When Ra3U2N6 (space group I4/mmm) is calculated with DFT-r2SCAN, the calculated Eg (with SOC) is 0.00 eV. When Fe2Sb3Te (space group Pm) is calculated with DFT-r2SCAN, the calculated Eg (with SOC) is 0.00 eV. When Ag2Au4Ga (space group Cmmm) is calculated with DFT-r2SCAN, the calculated Eg (with SOC) is 0.00 eV. We ran DFT-HSE06 on HfGeS (space group P4/nmm) and found that its calculated Eg (with SOC) is 0.00 eV.